DFT results

orthorhombic Y3SbP2 in Immm, orthorhombic; r2SCAN+rVV10 (remark: doubtful: it includes the strain energy of another functional's geometry); energy of formation: -1.67 eV/atom
rhombohedral HfSiC2 in R3m, rhombohedral, P_C center (next to 1 Hf and 3 Si), 1 in 14; PBE (remark: doubtful: it includes the strain energy of another functional's geometry); substitution energy: -0.93 eV
tetragonal InNa3 in I4/mmm, tetragonal, V_In (q = 0) center, 32-atom cell; PBEsol; mean outward shift of the defect site's first shell of neighbours: 0.064 Å; largest shift of a host atom: 0.090 Å
Ag2NiSn in P4/nmm; WC; density of states within about 0.4 eV of the Fermi level: 0.457 states/eV per atom
diamond cubic Si (0 0 1) surface, 14.9 Å film, hydrogen-capped; HSE06@PBE; theoretical band gap: 1.59 eV; vs experiment: bulk Si (crystalline, Fd-3m): band gap 1.1 eV
monoclinic Zn2Cu5 (0 0 1) surface in C2/m, monoclinic, 11.6 Å film; PBEsol; surface energy: 1.76 J/m2
trigonal ordered GaSe0.5S0.5 in P-3m1, trigonal, nanosheet, 3 layers; PBEsol+D3(BJ); theoretical band gap: 1.54 eV
cubic NaO3Br in P213, cubic; r²SCAN; mean electron mass: 2.07 m_e